Calculations on gaseous AlMe(OtBu) (name: (tert-butoxo)(methyl)aluminium) with binary-encounter-Bethe (BEB) theory on G0W0 levels//ωB97X-D3(BJ) (remark: not checked against measurements) yield an electron-impact ionization rate coefficient (Maxwellian electrons, kT = 2 eV) of 7.4e-16 m³/s, an electron-impact ionization rate coefficient (Maxwellian electrons, kT = 3 eV) of 4.9e-15 m³/s, an electron-impact ionization rate coefficient (Maxwellian electrons, kT = 5 eV) of 2.9e-14 m³/s and an electron-impact ionization rate coefficient (Maxwellian electrons, kT = 10 eV) of 1.4e-13 m³/s.